Formula, Space group, Case, Theory, Result
Li2MnNbO4, Imma, "biaxially strained by +1.5% in the (010) plane, cell otherwise fixed", DFT-PBE, DOS within ~0.4 eV of EF 0.192 states/eV per atom; spin polarization near EF -42.31 %; largest on-site spin moment 3.984 μB; energy relative to the unstrained structure 3.214 meV per atom; avg. in-plane stress (+ = tension) 3.369 GPa
AlGa7P8, P3m1, -, DFT (r2SCAN), formation enthalpy -0.53 eV atom⁻¹
Na6OS5, P31m, under biaxial strain of -1.5% in the (0001) plane, DFT-PBEsol, energy relative to the unstrained structure 2.145 meV per atom; avg. in-plane stress (+ = tension) -1.048 GPa
CaCoNbO5, C2/c, -, DFT (r2SCAN), total magnetic moment per atom 0.00 μ_B/atom